First-principles data

When the reaction Zn-O + H2S → Zn-SH + H-O of one molecule with one Zn-O bond in InGaZnO4 with an amorphous structure (at one 1.97 Å bond picked for a low transition state and for a low product, with the attacked Zn bonded to 4 O, and the leaving O to 2 Zn and 2 In at angles of 84°, 113° and 166° to the bond, before the molecule comes) is calculated with r²SCAN+rVV10 (remark: a learned potential made the glass), the Bader charge of the attacked Zn is 1.29 e and the Bader charge of the leaving O is -1.28 e.
We ran r²SCAN+rVV10 on the reaction Zn-O + H2O → Zn-OH + H-O of one molecule with one Zn-O bond in ZnSnO3 with an amorphous structure (at one 2 Å bond picked for a low transition state, with the attacked Zn bonded to 4 O, and the leaving O to 2 Zn and 1 Sn at angles of 97° and 125° to the bond, with the molecule beside it, before it reacts) (remark: a learned potential made the glass; other bonds change too) and found that its Bader charge of the attacked Zn is 1.34 e, its Bader charge of the leaving O is -1.26 e, its Bader charge of the molecule's O is -1.32 e and its Bader charge of the transferred H is 0.65 e.